Simulation summary

## AuAsTe4 (space group No. 12), neutral Te self-interstitial, simulation box of 36 atoms
r2SCAN results
density of states N(E) averaged over approximately EF ± 0.4 eV: 0.477 states/eV per atom

## strontium magnesium germanide (SrMgGe3) (space group No. 63), (001) slab, film thickness 8.1 Å
r2SCAN results
surface formation energy: 0.74 J/m2

## In3GaAl4P8 (space group Pm), neutral P vacancy (site 2 of 8), 32-atom cell
LDA results
calculated gap between the highest occupied and lowest unoccupied levels: 0.000 eV

## MnAu4Ag (space group P4/mmm)
LDA (VWN) results
remark: not the ground state
total magnetic moment per atom: 0.70 μB/atom

## calcium titanium tin oxide (Ca2Ti2SnO8) (space group No. 12), (110) slab, film thickness 10.5 Å
HSE06 results
CBM depth below vacuum: 2.35 eV

## Ge3SSeTe (space group No. 8), neutral Ge self-interstitial, 24-atom supercell, elemental reference states
PBEsol results
formation energy E_f: 2.23 eV

## Ca3Pd2Au7 intermetallic (space group No. 12), substitutional Na on the Ca site (20-fold site), substituted fraction x = 1/9
r2SCAN results
lattice constant a: 9.612 Å
unit cell dimension b: 5.550 Å
cell length c: 9.669 Å
average distance from the dopant site to its 20 nearest neighbors: 3.502 Å
relative change in mean atomic volume: -0.085 %

## chromium rhodium selenide (CrRh2Se4) (space group No. 2)
r2SCAN+rVV10 results
density of states N(E) averaged over approximately EF ± 0.4 eV: 0.346 states/eV per atom
largest atomic spin magnetic moment: 3.336 μ_B